crystal & symmetry & theory & result \\
\hline
AlNi$_{2}$Pd$_{8}$ & #12 & r²SCAN & electrons per atom (filled shells, Ni 3d) 8.6; band centre from the Fermi level (filled shells, Ni 3d) -2.21 eV; electrons per atom (filled shells, Pd 4d) 9.3; band centre from the Fermi level (filled shells, Pd 4d) -2.82 eV; electrons per atom (filled shells, Al 3p) 2.0; band centre from the Fermi level (filled shells, Al 3p) -3.92 eV \\
Co$_{3}$GaV$_{2}$ & #65 & r²SCAN & electrons per atom (filled shells, Ga 4p) 2.7; band centre from the Fermi level (filled shells, Ga 4p) -3.96 eV \\
B$_{3}$ClEu$_{5}$O$_{9}$ & #20 & r²SCAN & electrons per atom (filled shells, O 2p) 4.9; band centre from the valence band top (filled shells, O 2p) -6.44 eV; electrons per atom (filled shells, Cl 3p) 5.3; band centre from the valence band top (filled shells, Cl 3p) -6.60 eV \\
Co$_{2}$SnTi & #194 & r²SCAN & electrons per atom (filled shells, Sn 5p) 3.3; band centre from the Fermi level (filled shells, Sn 5p) -4.03 eV \\
Mg8PdIn2 & I4/mmm & r²SCAN & electrons per atom (filled shells, Pd 4d) 9.7; band centre from the Fermi level (filled shells, Pd 4d) -3.49 eV; electrons per atom (filled shells, In 5s) 1.7; band centre from the Fermi level (filled shells, In 5s) -5.76 eV; electrons per atom (filled shells, In 5p) 3.8; band centre from the Fermi level (filled shells, In 5p) -2.46 eV \\
CuPdSb$_{2}$Sr & #129 & r²SCAN & electrons per atom (filled shells, Pd 4d) 9.4; band centre from the Fermi level (filled shells, Pd 4d) -3.48 eV; electrons per atom (filled shells, Cu 3d) 9.8; band centre from the Fermi level (filled shells, Cu 3d) -2.98 eV; electrons per atom (filled shells, Sb 5s) 1.7; band centre from the Fermi level (filled shells, Sb 5s) -9.60 eV \\
orthorhombic TbRe2SiC & Cmcm & r²SCAN & electrons per atom (filled shells, Tb 5d) 2.1; electrons per atom (filled shells, Re 5d) 5.9; band centre from the Fermi level (filled shells, Re 5d) -3.54 eV; electrons per atom (filled shells, Si 3p) 2.9; band centre from the Fermi level (filled shells, Si 3p) -4.41 eV; electrons per atom (filled shells, C 2p) 3.2 \\
GaIBr & P1 & r2SCAN+rVV10 & electrons per atom (filled shells, Ga 4s) 1.1; band centre from the valence band top (filled shells, Ga 4s) -6.15 eV; electrons per atom (filled shells, Ga 4p) 1.7; electrons per atom (filled shells, I 5p) 5.1; band centre from the valence band top (filled shells, I 5p) -1.58 eV; electrons per atom (filled shells, Br 4p) 5.3 \\
AuBaGa$_{11}$ & #12 & r²SCAN & electrons per atom (filled shells, Ba 5p) 5.9; band centre from the Fermi level (filled shells, Ba 5p) -13.80 eV; electrons per atom (filled shells, Au 5d) 9.5; band centre from the Fermi level (filled shells, Au 5d) -5.62 eV; electrons per atom (filled shells, Ga 4s) 1.2; band centre from the Fermi level (filled shells, Ga 4s) -5.59 eV \\
GeRhTe & #4 & r²SCAN & electrons per atom (filled shells, Te 5s) 1.8; band centre from the valence band top (filled shells, Te 5s) -12.01 eV; electrons per atom (filled shells, Te 5p) 4.0; band centre from the valence band top (filled shells, Te 5p) -3.83 eV \\
C$_{5}$H$_{5}$BrN$_{2}$ & #14 & r2SCAN+rVV10 & electrons per atom (filled shells, C 2p) 2.7; band centre from the valence band top (filled shells, C 2p) -5.39 eV; electrons per atom (filled shells, H 1s) 0.6; band centre from the valence band top (filled shells, H 1s) -6.70 eV; electrons per atom (filled shells, N 2p) 3.9; band centre from the valence band top (filled shells, N 2p) -4.66 eV \\
Au$_{4}$Ge$_{2}$Zr$_{3}$ & #189 & r²SCAN & electrons per atom (filled shells, Zr 4d) 3.1; band centre from the Fermi level (filled shells, Zr 4d) -2.60 eV; electrons per atom (filled shells, Au 5d) 9.6; band centre from the Fermi level (filled shells, Au 5d) -5.43 eV; electrons per atom (filled shells, Ge 4s) 1.4; band centre from the Fermi level (filled shells, Ge 4s) -9.81 eV \\
NaO$_{8}$Rh$_{3}$Tl$_{2}$ & #160 & r²SCAN & electrons per atom (filled shells, O 2p) 4.9; band centre from the Fermi level (filled shells, O 2p) -4.13 eV \\
CsTlGeS3 & P-1 & r2SCAN+rVV10 & electrons per atom (filled shells, Cs 5p) 6.0; band centre from the valence band top (filled shells, Cs 5p) -7.70 eV; electrons per atom (filled shells, Tl 6s) 1.9; band centre from the valence band top (filled shells, Tl 6s) -3.83 eV; electrons per atom (filled shells, Tl 6p) 0.9; electrons per atom (filled shells, Ge 4s) 1.2 \\
InIr$_{2}$Ti$_{6}$ & #12 & r²SCAN & electrons per atom (filled shells, Ti 3d) 2.9; band centre from the Fermi level (filled shells, Ti 3d) -1.68 eV; electrons per atom (filled shells, Ir 5d) 8.0; band centre from the Fermi level (filled shells, Ir 5d) -3.72 eV; electrons per atom (filled shells, In 5s) 1.2; band centre from the Fermi level (filled shells, In 5s) -6.50 eV \\
CaGaIn$_{2}$ & #123 & r²SCAN & electrons per atom (filled shells, In 5s) 1.3; band centre from the Fermi level (filled shells, In 5s) -5.18 eV; electrons per atom (filled shells, In 5p) 2.1; band centre from the Fermi level (filled shells, In 5p) -2.86 eV; electrons per atom (filled shells, Ga 4s) 1.4; band centre from the Fermi level (filled shells, Ga 4s) -5.52 eV \\
Bi$_{2}$CaHf & #160 & r2SCAN+rVV10 & electrons per atom (filled shells, Hf 5d) 2.8; electrons per atom (filled shells, Bi 6s) 1.7; band centre from the Fermi level (filled shells, Bi 6s) -11.12 eV; electrons per atom (filled shells, Bi 6p) 4.1; band centre from the Fermi level (filled shells, Bi 6p) -2.64 eV \\
TiSb3S8 & R-3m & r2SCAN+rVV10 & electrons per atom (filled shells, Ti 3d) 2.6; band centre from the Fermi level (filled shells, Ti 3d) -2.81 eV; electrons per atom (filled shells, Sb 5s) 1.7; band centre from the Fermi level (filled shells, Sb 5s) -9.62 eV; electrons per atom (filled shells, Sb 5p) 2.4; electrons per atom (filled shells, S 3p) 4.5 \\
Au$_{7}$Pd$_{2}$ & #162 & r²SCAN & electrons per atom (filled shells, Pd 4d) 9.4; band centre from the Fermi level (filled shells, Pd 4d) -2.10 eV; electrons per atom (filled shells, Au 5d) 9.8; band centre from the Fermi level (filled shells, Au 5d) -4.22 eV \\
CdGe(PO4)2 & C2/m & r²SCAN & electrons per atom (filled shells, Cd 4d) 10; band centre from the valence band top (filled shells, Cd 4d) -6.34 eV; electrons per atom (filled shells, Ge 4s) 0.6; band centre from the valence band top (filled shells, Ge 4s) -10.00 eV; electrons per atom (filled shells, Ge 4p) 1.0; band centre from the valence band top (filled shells, Ge 4p) -6.97 eV \\
Sc5Ir6In & Immm & r²SCAN & electrons per atom (filled shells, Sc 3d) 1.9; band centre from the Fermi level (filled shells, Sc 3d) -3.07 eV; electrons per atom (filled shells, Ir 5d) 8.1; band centre from the Fermi level (filled shells, Ir 5d) -3.11 eV; electrons per atom (filled shells, In 5s) 1.1; band centre from the Fermi level (filled shells, In 5s) -7.19 eV \\
Y10RuGa3 & P63/mmc & r²SCAN & electrons per atom (filled shells, Y 4d) 2.0; band centre from the Fermi level (filled shells, Y 4d) -1.36 eV; electrons per atom (filled shells, Ru 4d) 7.5; band centre from the Fermi level (filled shells, Ru 4d) -2.28 eV; electrons per atom (filled shells, Ga 4s) 1.2; band centre from the Fermi level (filled shells, Ga 4s) -6.18 eV \\
Cr$_{3}$Mn$_{3}$O$_{16}$Te$_{2}$ & #1 & r2SCAN+U & electrons per atom (filled shells, Te 5p) 1.2; band centre from the valence band top (filled shells, Te 5p) -7.16 eV; electrons per atom (filled shells, O 2p) 5.0; band centre from the valence band top (filled shells, O 2p) -4.13 eV \\
Bi$_{3}$GeRh$_{4}$Sr$_{2}$ & #115 & r²SCAN & electrons per atom (filled shells, Rh 4d) 8.6; band centre from the Fermi level (filled shells, Rh 4d) -2.33 eV; electrons per atom (filled shells, Ge 4s) 1.6; band centre from the Fermi level (filled shells, Ge 4s) -8.62 eV; electrons per atom (filled shells, Ge 4p) 2.9; band centre from the Fermi level (filled shells, Ge 4p) -2.95 eV \\